First-principles data

a Si dangling bond (backed by two Ge and one O) with added NH2 near the interface of HfO2/SiO2 on Si0.75Ge0.25(001) strained to Si (0.4 Å into the Si0.75Ge0.25 from interface 4, the lower (001) face of Si0.75Ge0.25 against SiO2) was studied in HISS (remark: one site in one model; the site was built around H, so may be tight; a lower structure may be missing; not checked against measurements), where its binding energy (positive if bound) relative to a free NH2 radical (charge 0 before and after) equals 4.38 eV, its binding energy (positive if bound) relative to a free NH2 radical (Fermi level at the VBM of Si0.75Ge0.25) equals 4.31 eV, its binding energy (positive if bound) relative to a free NH2 radical (Fermi level at mid-gap of Si0.75Ge0.25) equals 4.38 eV and its binding energy (positive if bound) relative to a free NH2 radical (Fermi level at the CBM of Si0.75Ge0.25) equals 4.25 eV.